Au_Ni in Fe3Ni (I4/mmm) (site fraction 1/9) was studied in GGA-PBEsol, where its total magnetic moment per cell equals 69.88 Bohr magnetons and its highest spin moment of any atom equals 2.525 Bohr magnetons. Neutral Sn_Nb in FeLiNbSn (F-43m) (32-atom host supercell) was studied in GGA-PBEsol (remark: doubtful: the moment doesn't fit the electron count, so bands are partly filled on this k-mesh), where its total magnetic moment per cell equals 0.597 Bohr magnetons and its highest spin moment of any atom equals 0.132 Bohr magnetons. A neutral In vacancy (site 1 of 3) in Y2Sc2In3N7 (R3m) (42-atom cell) was studied in WC (remark: doubtful: the moment doesn't fit the electron count, so bands are partly filled on this k-mesh), where its total magnetic moment per cell equals 1.746 Bohr magnetons and its highest spin moment of any atom equals 0.267 Bohr magnetons. Within r²SCAN, neutral Al_Nb in AlNbO4 (aluminium niobate) (F-43m) (24-atom host supercell) is found to have a total magnetic moment per cell of 2 Bohr magnetons and a highest spin moment of any atom of 0.398 Bohr magnetons.